compound & system & functional & remark & result \\
\hline
reactant complex of the gas-phase reaction Hf(MeCp)2(CH3)2 + Si(OH)(CH3)(OSiH3)2 → Hf(OSi(CH3)(OSiH3)2)(MeCp)2(CH3) + CH4 & singlet; second reactant: a molecular model of a silanol beside a methyl; surface modeled: a low-k organosilicate & ωB97X-D3(BJ) & - & ΔS with respect to the free reactants at 298 K and 1 bar -206.2 J/(mol K); q$_{Hirshfeld}$ (first reactant fragment) 0.05 e \\
complex of Sc(N(CH$_3$)$_2$)2(NH$_2$NH) with HN(CH$_3$)$_2$ formed in the gas-phase protolysis of Sc(N(CH$_3$)$_2$)3 by N$_2$H$_4$ & S = 0 & ωB97X-D3(BJ) & - & ΔS with respect to the free reactants at 298 K and 1 bar -158.3 J/(mol K); q$_{Hirshfeld}$ (first reactant fragment) 0.04 e \\
reactant complex (RC) for the ligand-exchange reaction TaI$_5$ + SiH(CH$_3$)$_3$ → TaHI$_4$ + SiI(CH$_3$)$_3$ in the gas phase & S = 0 & ωB97X-D3(BJ) & - & ΔS with respect to the free reactants at 298 K and 1 bar -161.1 J/(mol K); q$_{Hirshfeld}$ (first reactant fragment) -0.10 e \\
reactant complex of the gas-phase protolysis TiCpCl3 + N2H4 → Ti(NH2NH)CpCl2 + HCl & S = 0 & ωB97X-D3(BJ) & - & ΔS with respect to the free reactants at 298 K and 1 bar -204.4 J/(mol K); q$_{Hirshfeld}$ (first reactant fragment) -0.40 e \\
intermediate in the gas-phase ligand-exchange reaction Mo(CH2CHCH2)4 + AlCl3 → Mo(CH2CHCH2)3Cl + Al(CH2CHCH2)Cl2 & singlet state, old and new bonds both present & ωB97X-D3(BJ) & - & ΔS with respect to the free reactants at 298 K and 1 bar -153.8 J/(mol K); q$_{Hirshfeld}$ (first reactant fragment) 0.29 e \\
reactant complex of the gas-phase ligand exchange MoHCp(CO)3 + Al(CH3)3 → Mo(CH3)Cp(CO)3 + AlH(CH3)2 & S = 0 & ωB97X-D3(BJ) & - & ΔS with respect to the free reactants at 298 K and 1 bar -166.8 J/(mol K); q$_{Hirshfeld}$ (first reactant fragment) 0.24 e \\
intermediate of the gas-phase ligand exchange Ti(CH3)2Cp2 + AlCl3 → Ti(CH3)2CpCl + AlCpCl2 & 2S+1 = 1, both reactant-side and product-side bonds present & ωB97X-D3(BJ) & - & ΔS with respect to the free reactants at 298 K and 1 bar -171.6 J/(mol K); q$_{Hirshfeld}$ (first reactant fragment) 0.19 e \\
complex of WO$_2$(CH$_3$)Cl with Ga(CH$_3$)$_2$Cl formed when WO$_2$Cl$_2$ and Ga(CH$_3$)$_3$ exchange ligands in the gas phase & S = 0 & ωB97X-D3(BJ) & - & ΔS with respect to the free reactants at 298 K and 1 bar -174.2 J/(mol K); length of the additional O-Ga bond between the two reactants 2.01 Å; Mayer bond order of the additional O–Ga bond between the two reactants 0.45; q$_{Hirshfeld}$ (first reactant fragment) -0.15 e \\
the product complex of the gas-phase silylation HfI4 + SiH2Cl2 → Hf(SiHCl2)I3 + HI & singlet & ωB97X-D3(BJ) & - & ΔS with respect to the free reactants at 298 K and 1 bar -146.4 J/(mol K); length of the additional Hf-Cl bond between the two reactants 2.71 Å; Mayer bond order of the additional Hf–Cl bond between the two reactants 0.41; q$_{Hirshfeld}$ (first reactant fragment) 0.01 e \\
product complex of the gas-phase abstraction Co(acac)2 + NH2 → Co(CH3C(O)CHC(CH2)O)(acac) + NH3 & quintet; acac: acetylacetonate & ωB97X-D3(BJ) & - & ΔS with respect to the free reactants at 298 K and 1 bar -120.7 J/(mol K); length of the additional Co-N bond between the two reactants 2.13 Å; Mayer bond order of the additional Co–N bond between the two reactants 0.37; q$_{Hirshfeld}$ (first reactant fragment) -0.09 e; total spin population on the atoms of the first reactant 3.95 \\
pre-reaction complex of the gas-phase oxidative addition PtCl2(CO) + Cl2 → PtCl4(CO) & singlet state & ωB97X-D3(BJ) & - & ΔS with respect to the free reactants at 298 K and 1 bar -143.7 J/(mol K); q$_{Hirshfeld}$ (first reactant fragment) -0.22 e \\
reactant complex of the gas-phase reaction Si(CH3)2(N(CH3)2)2 + Si(NH2)(OSiH3)3 → Si(CH3)2(NH2)(N(CH3)2) + Si(OSiH3)3(N(CH3)2) & singlet; second reactant: a molecular model of an amino group on oxide; surface modeled: silicon oxynitride & ωB97X-D3(BJ) & - & ΔS with respect to the free reactants at 298 K and 1 bar -196.6 J/(mol K); q$_{Hirshfeld}$ (first reactant fragment) 0.09 e \\
pre-reaction complex of the gas-phase insertion PtCl2(CO)2 + GeH2 → Pt(GeH2Cl)Cl(CO)2 & singlet state & ωB97X-D3(BJ) & - & ΔS with respect to the free reactants at 298 K and 1 bar -148.1 J/(mol K); q$_{Hirshfeld}$ (first reactant fragment) 0.19 e \\
reaction intermediate of W(CH$_3$)$_6$ + Zn(C$_2$H$_5$)$_2$ → W(C$_2$H$_5$)(CH$_3$)$_5$ + Zn(C$_2$H$_5$)(CH$_3$) (ligand exchange, gas phase) & 2S+1 = 1, both reactant-side and product-side bonds present & ωB97X-D3(BJ) & - & ΔS with respect to the free reactants at 298 K and 1 bar -228.0 J/(mol K); length of the additional W-Zn bond between the two reactants 2.68 Å; Mayer bond order of the additional W–Zn bond between the two reactants 0.25; length of the additional C-Zn bond between the two reactants 2.22 Å; Mayer bond order of the additional C–Zn bond between the two reactants 0.33; q$_{Hirshfeld}$ (first reactant fragment) -0.09 e \\
reactant complex of the gas-phase oxidative addition Ru(CH3)Cp(CO) + CH3OH → RuH(CH3O)(CH3)Cp(CO) & S = 0 & ωB97X-D3(BJ) & - & ΔS with respect to the free reactants at 298 K and 1 bar -169.1 J/(mol K); q$_{Hirshfeld}$ (first reactant fragment) -0.17 e \\
gas-phase intermediate on the protolysis route from MoO(NH$_2$)$_2$Cl$_2$ + NH$_3$ to MoO(NH$_2$)$_3$Cl + HCl & S = 0, reacting bonds present: only the original H-N and the newly formed Mo-N & ωB97X-D3(BJ) & - & ΔS with respect to the free reactants at 298 K and 1 bar -147.5 J/(mol K); q$_{Hirshfeld}$ (first reactant fragment) -0.13 e \\
reactant complex of the gas-phase abstraction Ti(CH3CH(CH3)O)4 + OH → Ti(CH3CH(CH2)O)(CH3CH(CH3)O)3 + H2O & spin multiplicity 2 & ωB97X-D3(BJ) & - & ΔS with respect to the free reactants at 298 K and 1 bar -122.6 J/(mol K); length of the additional Ti-O bond between the two reactants 1.83 Å; Mayer bond order of the additional Ti–O bond between the two reactants 1.07; q$_{Hirshfeld}$ (first reactant fragment) 0.22 e; total spin population on the atoms of the first reactant 1.00 \\
reactant complex of the gas-phase abstraction Ni(EtCp)2 + OH → Ni(cyclo[C(CH2CH2)CHCHCHCH])(EtCp) + H2O & spin multiplicity 2 & ωB97X-D3(BJ) & - & ΔS with respect to the free reactants at 298 K and 1 bar -159.9 J/(mol K); length of the additional Ni-O bond between the two reactants 1.79 Å; Mayer bond order of the additional Ni–O bond between the two reactants 1.07; q$_{Hirshfeld}$ (first reactant fragment) 0.24 e; total spin population on the atoms of the first reactant 0.90 \\
intermediate of the gas-phase oxygen transfer Ru(CO)3 + N2O → RuO(CO)3 + N2 & singlet, in which the incoming O or N is bound to a CO's carbon, off the path & ωB97X-D3(BJ) & - & ΔS with respect to the free reactants at 298 K and 1 bar -150.1 J/(mol K); length of the additional Ru-N bond between the two reactants 2.11 Å; Mayer bond order of the additional Ru–N bond between the two reactants 0.28; length of the additional C-O bond between the two reactants 1.19 Å; Mayer bond order of the additional C–O bond between the two reactants 1.99; q$_{Hirshfeld}$ (first reactant fragment) 0.12 e \\
reactant complex of the gas-phase ligand exchange SiH2(CH3)(N(CH3)2) + Al(CH3)3 → SiH(CH3)2(N(CH3)2) + AlH(CH3)2 & S = 0 & ωB97X-D3(BJ) & - & ΔS with respect to the free reactants at 298 K and 1 bar -200.4 J/(mol K); length of the additional N-Al bond between the two reactants 2.07 Å; Mayer bond order of the additional N–Al bond between the two reactants 0.42; q$_{Hirshfeld}$ (first reactant fragment) 0.32 e \\
the reactant complex of the gas-phase protolysis Zr(N(CH3)2)4 + N2H4 → Zr(N(CH3)2)3(NH2NH) + HN(CH3)2 & singlet & ωB97X-D3(BJ) & - & ΔS with respect to the free reactants at 298 K and 1 bar -170.1 J/(mol K); q$_{Hirshfeld}$ (first reactant fragment) -0.17 e \\
the product complex of the gas-phase protolysis Ir(acac)3 + HI → Ir(acac)2I + Hacac & singlet; Hacac: acetylacetone (enol), acac: acetylacetonate & ωB97X-D3(BJ) & - & ΔS with respect to the free reactants at 298 K and 1 bar -130.2 J/(mol K); q$_{Hirshfeld}$ (first reactant fragment) 0.16 e \\
precursor complex for the gas-phase CuI + SiF$_2$ → Cu(SiF$_2$I) insertion & S = 0 & ωB97X-D3(BJ) & - & ΔS with respect to the free reactants at 298 K and 1 bar -144.1 J/(mol K); q$_{Hirshfeld}$ (first reactant fragment) -0.15 e \\
the product complex of the gas-phase protolysis MnCp2 + PH3 → Mn(PH2)Cp + CpH & sextet & ωB97X-D3(BJ) & a ground state's spin is unsure & ΔS with respect to the free reactants at 298 K and 1 bar -122.4 J/(mol K) \\
reactant complex of the gas-phase protolysis Al(CH3CH(CH3)O)(CH3)2 + HBr → Al(CH3)2Br + CH3CH(CH3)OH & S = 0 & ωB97X-D3(BJ) & - & ΔS with respect to the free reactants at 298 K and 1 bar -144.8 J/(mol K); q$_{Hirshfeld}$ (first reactant fragment) 0.12 e \\
reactant complex of the gas-phase abstraction Ti(N(CH3)2)3Cp + CH3 → Ti(CH3NCH2)(N(CH3)2)2Cp + CH4 & spin multiplicity 2 & ωB97X-D3(BJ) & - & ΔS with respect to the free reactants at 298 K and 1 bar -119.6 J/(mol K); q$_{Hirshfeld}$ (first reactant fragment) -0.01 e; total spin population on the atoms of the first reactant 0.03 \\
the reactant complex of the gas-phase ligand exchange NiCl2 + AlH(CH3)2 → NiHCl + Al(CH3)2Cl & triplet & ωB97X-D3(BJ) & - & ΔS with respect to the free reactants at 298 K and 1 bar -154.4 J/(mol K); length of the additional Ni-Al bond between the two reactants 2.65 Å; Mayer bond order of the additional Ni–Al bond between the two reactants 0.17; length of the additional Ni-C bond between the two reactants 2.07 Å; Mayer bond order of the additional Ni–C bond between the two reactants 0.65; q$_{Hirshfeld}$ (first reactant fragment) -0.01 e \\
reaction intermediate of ReF$_6$ + BH$_3$ → ReHF$_5$ + BH$_2$F (ligand exchange, gas phase) & doublet, with both the old and the new bonds & ωB97X-D3(BJ) & - & ΔS with respect to the free reactants at 298 K and 1 bar -142.1 J/(mol K); length of the additional Re-B bond between the two reactants 2.58 Å; Mayer bond order of the additional Re–B bond between the two reactants 0.25; q$_{Hirshfeld}$ (first reactant fragment) -0.01 e; total spin population on the atoms of the first reactant 1.01 \\
product complex of the gas-phase ligand exchange BH(CH3)2 + BH3 → BH2CH3 + BH2CH3 & S = 0 & ωB97X-D3(BJ) & - & ΔS with respect to the free reactants at 298 K and 1 bar -168.2 J/(mol K); d(B–B) of the additional bond between the reactants 1.78 Å; Mayer bond order (MBO) of the additional B···B interaction between the reactants 0.35; length of the additional B-H bond between the two reactants 1.32 Å; Mayer bond order of the additional B–H bond between the two reactants 0.47; q$_{Hirshfeld}$ (first reactant fragment) -0.08 e \\
reactant complex of the gas-phase abstraction Al(CH3CH(CH3)O)(CH3)2 + Br → Al(CH3CH(CH2)O)(CH3)2 + HBr & spin multiplicity 2 & ωB97X-D3(BJ) & - & ΔS with respect to the free reactants at 298 K and 1 bar -118.8 J/(mol K); length of the additional Al-Br bond between the two reactants 2.28 Å; Mayer bond order of the additional Al–Br bond between the two reactants 1.07; q$_{Hirshfeld}$ (first reactant fragment) 0.23 e; total spin population on the atoms of the first reactant 0.96 \\
reactant complex of the gas-phase abstraction Cu(P(CH3)3)Cp + CH3 → Cu(P(CH2)(CH3)2)Cp + CH4 & spin multiplicity 2 & ωB97X-D3(BJ) & - & ΔS with respect to the free reactants at 298 K and 1 bar -109.9 J/(mol K); q$_{Hirshfeld}$ (first reactant fragment) -0.01 e; total spin population on the atoms of the first reactant 0.04 \\
the product complex of the gas-phase abstraction Ti(N(CH3)2)2Cl2 + NH2 → Ti(CH3NCH2)(N(CH3)2)Cl2 + NH3 & doublet & ωB97X-D3(BJ) & - & ΔS with respect to the free reactants at 298 K and 1 bar -137.7 J/(mol K); length of the additional Ti-N bond between the two reactants 2.35 Å; Mayer bond order of the additional Ti–N bond between the two reactants 0.31; q$_{Hirshfeld}$ (first reactant fragment) -0.06 e; total spin population on the atoms of the first reactant 0.99 \\